orthorhombic PtGeSe in Pmn2$_{1}$, orthorhombic, temperature: 300 by Boltzmann equation in PET-MAD, on a structure that the potential relaxed and DFT didn't → mean lattice thermal conductivity κ$_{L}$ at room temperature (BTE, machine learning potential) 20.90 W/(m·K), MLIP-BTE lattice thermal conductivity κ$_{L}$ in the best-conducting direction at room temperature 25.46 W/(m·K), MLIP-BTE phonon thermal conductivity at room temperature, minimised over all directions 14.54 W/(m·K), MLIP-based Boltzmann-transport lattice thermal conductivity anisotropy (highest/lowest direction) at room temperature 1.75, orientation-averaged phonon thermal conductivity at room temperature excluding phonon-isotope scattering (BTE with MLIP force constants) 21.61 W/(m·K), mean ratio of phonon linewidth to phonon frequency at room temperature from the Boltzmann equation with MLIP force constants 0.3 %